Simulation summary

With r2SCAN, we obtain for palladium impurity atoms dissolved in NbSi$_2$ [No. 180] (Δμ$_i$ ≤ 0 and vacancy E$_f$ ≥ 0 as the only bounds on the rich limits, no limits from other compounds) (remark: this method missed its lab check; this route is in doubt) a Nb-rich equilibrium activation enthalpy of diffusion via V_Nb, with its most stable site as the zero of energy of 10.27 eV and a Q (V_Nb mechanism, equilibrium, Si-rich, from the most stable site) of 6.86 eV.

With RPBE on r²SCAN geometries, we obtain for nickel impurity atoms dissolved in NbN [No. 187] (Δμ$_i$ ≤ 0 and vacancy E$_f$ ≥ 0 as the only bounds on the rich limits, no limits from other compounds) (remark: the same calculation in r2SCAN missed its lab check) a Nb-rich equilibrium activation enthalpy of diffusion via V_Nb, with its most stable site as the zero of energy of 5.07 eV, a Q (V_N mechanism, equilibrium, Nb-rich, from the most stable site) of 4.83 eV, a Q (V_Nb mechanism, equilibrium, N-rich, from the most stable site) of 3.16 eV and a N-rich equilibrium activation enthalpy of diffusion via V_N, with its most stable site as the zero of energy of 10.56 eV.

Calculations on potassium impurity atoms dissolved in Nb$_4$N$_3$ [No. 139] (Δμ$_i$ ≤ 0 and vacancy E$_f$ ≥ 0 as the only bounds on the rich limits, no limits from other compounds) with PBEsol on r²SCAN geometries (remark: the same calculation in r2SCAN missed its lab check; this route is in doubt) yield a Nb-rich equilibrium activation enthalpy of diffusion via V_Nb, with its most stable site as the zero of energy of 5.66 eV and a Q (V_Nb mechanism, equilibrium, N-rich, from the most stable site) of 3.62 eV.

Calculations on scandium impurity atoms dissolved in Nb$_2$N [No. 162] (Δμ$_i$ ≤ 0 and vacancy E$_f$ ≥ 0 as the only bounds on the rich limits, no limits from other compounds) with RPBE on r²SCAN geometries (remark: the same calculation in r2SCAN missed its lab check) yield a Nb-rich equilibrium activation enthalpy of diffusion via V_Nb, with its most stable site as the zero of energy of 5.70 eV and a Q (V_Nb mechanism, equilibrium, N-rich, from the most stable site) of 4.48 eV.